Ta(110)/CdAs₂O₆(10-12) interface
functional: r²SCAN+rVV10
shortest distance across: 1.99 Å
interface dipole: -0.356 eV

TaSi₂ contact to InAs(001)
functional: r²SCAN with HSE06 band edges
remark: this method failed a lab check: a barrier's change between two contacts on one III–V crystal; this method failed a lab check: a barrier's change between two nitrides or other such compounds on Si or Ge
electron barrier: -0.408 eV
hole barrier: 0.657 eV

Ag on BeTe(110)
functional: r²SCAN with HSE06 band edges
remark: this method failed a lab check: a barrier's change between two contacts on one III–V crystal; this method failed a lab check: a barrier's change between two nitrides or other such compounds on Si or Ge
electron barrier: 1.88 eV
hole barrier: 0.527 eV

junction between GaAs and InₓAl₁₋ₓAs (x = 0.25), (001) orientation, at the in-plane lattice constant of GaAs
functional: HSE06 + SOC
electron barrier from the first layer into the second: 0.174 eV
hole barrier from the first layer into the second: 0.312 eV
calculated first layer's gap: 1.30 eV
calculated second layer's gap: 1.79 eV

ThCl₄(101)/Mg₂Sn(110) interface
functional: r²SCAN+rVV10
work of separation: 0.446 J/m²
shortest distance across: 2.57 Å
interface dipole: -0.125 eV

P4/nmm BaHBr(001) on Fd-3m Si(111)
functional: r²SCAN+rVV10
shortest distance across: 2.49 Å

Pnnm OsP2(101) on Pnnm FeP2(101)
functional: r²SCAN+rVV10 with HSE06 band edges
valence offset (film less substrate): 0.459 eV
conduction offset (film less substrate): 0.221 eV

P63/mmc YSF(10-10) on Pm-3m SrTiO3(110)
functional: r²SCAN+rVV10
work of separation: 1.02 J/m²
shortest distance across: 1.91 Å
interface dipole: 1.79 eV